Computed values

At the HSE level, a chlorine interstitial in AlN (aluminium nitride) (remark: this charge state isn't settled) shows a distance between Cl and its nearest neighbor N in the +2 charge state of 1.62 angstrom.